{"compound": "Sn(SCN)F", "space_group": "Pnma", "system": "K interstitial defect", "method": "the study of a defect (r²SCAN+rVV10, against HSE06's band edges, with one trapped carrier's self-interaction removed)", "defect formation energy (DFE) with EF at the center of the band gap, under defect-favoring growth conditions [eV]": 1.75, "interstitial E_f at EF = Eg/2 (elemental chemical potential) [eV]": -1.46}
{"compound": "orthorhombic La2CoO4", "space_group": "Cmce", "method": "r²SCAN+U", "net magnetic moment μ [μB/atom]": 0.00}
{"compound": "Sb(BF4)F4", "space_group": "Cmcm", "method": "HSE06", "calculated direct gap Eg^dir [eV]": 7.03}
{"compound": "CsFe4As2", "space_group": "R-3m", "system": "interstitial H", "method": "r2SCAN", "binding energy of an extra hydrogen atom to the host lattice [eV]": -0.27, "volume change on inserting one H atom [Å³]": 0.3, "M_tot(host cell + one H atom) − M_tot(host cell) [μB]": -0.62, "loss of net moment upon insertion of a single hydrogen atom [μB]": 0.62}
{"compound": "Cu2ZrSn", "space_group": "Fm-3m", "method": "r2SCAN", "net magnetic moment μ [μB/atom]": 0.00}
{"compound": "LiAlSiO4", "space_group": "I-4", "system": "non-spin-polarized", "experiment": "LiAlSiO4 (low eucryptite, trigonal): density 2.67 g/cm³ (293 K)", "method": "r2SCAN", "density ρ [g/cc]": 2.62, "E_coh per atom [eV/atom]": 6.00}
{"compound": "CdSnO3", "space_group": "Pnma", "experiment": "density 7.615 g/cm³ (perovskite type, X-ray cell volume)", "method": "r2SCAN", "density ρ [g/cc]": 7.65, "formation energy ΔEcp relative to the most competing phases [meV atom⁻¹]": 9, "E_coh per atom [eV/atom]": 4.21}
{"compound": "yttrium hexacyanocobaltate(III) (YCo(CN)6)", "space_group": "P63/mmc", "method": "r2SCAN", "modulus of elasticity in shear [GPa]": 16, "elastic modulus [GPa]": 43}